A 2D sheet of ZrTe₂ [P3̄m1, no. 164] (2-layer) was studied in PBE+D3(BJ), where its cleaving energy equals 0.59 J m⁻².

Within r2SCAN, a (1 1 0)-oriented surface of ordered Mg₀.₅Cd₀.₅Se [I4̄2d, no. 122] (10.6 Å thin film) is found to have an ionization energy of 6.29 eV.